Simulation summary

AgCd2InSe4 (I-42m)
functional: r²SCAN+rVV10
mean atomic volume: 28.0 Å³ per atom

Ni3In7 (Im-3m)
functional: r²SCAN
mean atomic volume: 19.4 Å³ per atom

hexagonal Zr6AuBi2 (P-62m, #189)
functional: r²SCAN
mean atomic volume: 23.1 Å³ per atom

Sr3Ir (Cmcm)
functional: rev-vdW-DF2
mean atomic volume: 35.1 Å³ per atom

Li2CdGeTe4 (I-42m)
functional: r²SCAN
mean atomic volume: 31.2 Å³ per atom

LiVSiO4 (Pnma)
functional: r²SCAN+U
mean atomic volume: 9.9 Å³ per atom

orthorhombic Y4MgAg3 (Pmmm, #47)
functional: r²SCAN
mean atomic volume: 24.6 Å³ per atom

CaPdSi (P21/c)
functional: r²SCAN
mean atomic volume: 19.6 Å³ per atom